Calculated properties

| Compound | Symmetry | System | Functional | Result |
|---|---|---|---|---|
| CaMnSi₂O₆ | No. 148 | -3% uniaxial strain along [11-20] | PBEsol+DMFT | largest lasting moment of a d shell in the paramagnet 4.867 μB; largest instantaneous moment of a d shell 4.880 μB |
| TiHfGe | No. 129 | - | PBEsol+DMFT | largest lasting moment of a d shell in the paramagnet 0.233 μB; largest instantaneous moment of a d shell 1.642 μB; mass enhancement of the quasiparticles 1.159 |